{"formula": "rhombohedral ordered PbS0.5Se0.5 (11-20) surface", "sg": "No. 166", "case": "4.2 Å thick layer", "xc": "PBE+rVV10L", "remark": "doubtful: it includes the strain energy of another functional's geometry", "surface energy per unit area [J m⁻²]": 0.33}
{"formula": "YInN2", "sg": "R-3m", "case": "(11-20) surface, 6.9 Å film", "xc": "GGA-PBE", "surface energy per unit area [J m⁻²]": 1.68}
{"formula": "tetragonal TiSb2 (101) surface", "sg": "No. 140", "case": "4.3 Å thick layer", "xc": "r²SCAN+SOC", "remark": "doubtful: it includes the strain energy of another functional's geometry", "surface energy per unit area [J m⁻²]": 0.87}
{"formula": "monoclinic ScInGaN3 (100) surface", "sg": "No. 11", "case": "11.1 Å thick layer", "xc": "PET-OMAD-S (machine-learned potential)", "surface energy per unit area [J m⁻²]": 2.56}
{"formula": "orthorhombic IrWO5 (110) surface", "sg": "No. 38", "case": "6.8 Å thick layer", "xc": "SevenNet-l3i5 (machine-learned potential)", "surface energy per unit area [J m⁻²]": 1.03}
{"formula": "Nb2WCN2", "sg": "Amm2", "case": "(010) surface, 8.9 Å film", "xc": "GGA-PBE", "surface energy per unit area [J m⁻²]": 2.95}
{"formula": "orthorhombic TiCoNi2Si2 (010) surface", "sg": "No. 26", "case": "20.5 Å thick layer", "xc": "PET-OMat-S (machine-learned potential)", "surface energy per unit area [J m⁻²]": 2.08}
{"formula": "CdZnS2", "sg": "R3m", "case": "(11-20) surface, 3.9 Å film", "xc": "LDA", "remark": "doubtful: it includes the strain energy of another functional's geometry", "surface energy per unit area [J m⁻²]": 0.54}
{"formula": "tetragonal CaLaAlO4 (100) surface", "sg": "No. 107", "case": "3.7 Å thick layer", "xc": "MACE-MPA-0 (machine-learned potential)", "surface energy per unit area [J m⁻²]": 1.03}
{"formula": "orthorhombic Na2ZnGeO4 (110) surface", "sg": "No. 20", "case": "10.9 Å thick layer", "xc": "PBEsol+D3", "remark": "doubtful: it includes the strain energy of another functional's geometry", "surface energy per unit area [J m⁻²]": 0.68}
{"formula": "rhombohedral ordered Sc0.75Al0.25N (11-20) surface", "sg": "No. 166", "case": "7.8 Å thick layer", "xc": "PET-OMat-S (machine-learned potential)", "surface energy per unit area [J m⁻²]": 2.58}
{"formula": "orthorhombic TiIrO4 (010) surface", "sg": "No. 65", "case": "9.7 Å thick layer", "xc": "SevenNet-l3i5 (machine-learned potential)", "surface energy per unit area [J m⁻²]": 0.76}
{"formula": "arsenopyrite FeAsS (100) surface", "case": "15.6 Å thick layer", "xc": "GGA-PBE", "remark": "doubtful: it includes the strain energy of another functional's geometry", "surface energy per unit area [J m⁻²]": 1.07}
{"formula": "C49 ZrSi2 (001) surface", "case": "7.4 Å thick layer", "xc": "LDA", "remark": "doubtful: it includes the strain energy of another functional's geometry", "surface energy per unit area [J m⁻²]": 1.82}
{"formula": "hexagonal LiIr (11-20) surface", "sg": "No. 187", "case": "5.3 Å thick layer", "xc": "SevenNet-l3i5 (machine-learned potential)", "surface energy per unit area [J m⁻²]": 2.13}
{"formula": "rhombohedral NiFe (10-10) surface", "sg": "No. 166", "case": "4.3 Å thick layer", "xc": "GGA-PBEsol", "surface energy per unit area [J m⁻²]": 2.61}
{"formula": "Sc2GaN3", "sg": "P-3m1", "case": "(10-10) surface, 8.2 Å film", "xc": "PET-OMat-S (machine-learned potential)", "surface energy per unit area [J m⁻²]": 2.48}
{"formula": "tetragonal Ta2NbC3 (001) surface", "sg": "No. 139", "case": "13.5 Å thick layer", "xc": "PET-OMAD-S (machine-learned potential)", "surface energy per unit area [J m⁻²]": 1.55}
{"formula": "rhombohedral ordered Ga0.5Al0.5N (11-20) surface", "sg": "No. 166", "case": "4.4 Å thick layer", "xc": "PET-OMAD-S (machine-learned potential)", "surface energy per unit area [J m⁻²]": 2.73}
{"formula": "orthorhombic Cd2ZnTe3 (100) surface", "sg": "No. 44", "case": "6.7 Å thick layer", "xc": "GGA-PBEsol", "surface energy per unit area [J m⁻²]": 0.30}
{"formula": "Ta2Ga3", "sg": "P4/m", "case": "(100) surface, 16.0 Å film", "xc": "GGA-PBE", "surface energy per unit area [J m⁻²]": 1.48}
{"formula": "M'-YTaO4 (010) surface", "sg": "No. 13", "case": "16.6 Å thick layer", "xc": "LDA", "remark": "doubtful: it includes the strain energy of another functional's geometry", "surface energy per unit area [J m⁻²]": 1.02}
{"formula": "orthorhombic InSb (010) surface", "sg": "No. 59", "case": "14.6 Å thick layer", "xc": "GGA-PBEsol", "remark": "doubtful: it includes the strain energy of another functional's geometry", "surface energy per unit area [J m⁻²]": 0.46}
{"formula": "tetragonal BaPbSn2O6 (100) surface", "sg": "No. 121", "case": "5.8 Å thick layer", "xc": "GGA-PBEsol", "remark": "doubtful: it includes the strain energy of another functional's geometry", "surface energy per unit area [J m⁻²]": 0.85}